DFT results

Formula, Space group, Method, Magnetization M [μB/atom]
Ga7 Ir1 O28 Ti8, P1, DFT-HSE06, 0.0